First-principles data

monoclinic HfO2, interstitial F paired with interstitial H (F_i–H_i), charge -1, spin 1/2, about C1 symmetry, nucleus: Hf with 7 O at 2.05 to 2.22 Å, 3.39 Å from the atom with the most spin by DD-PBE0 on HSE06 geometries (remark: hardly checked against measurements for such a metal; this charge is never the stable one; the orbital term is left out, and may be large; the isotropic part lacks core polarization) -> isotropic ¹⁷⁷Hf hyperfine coupling a 19.0 MHz, axial ¹⁷⁷Hf hyperfine coupling b (A∥ = a + 2b) -0.82 MHz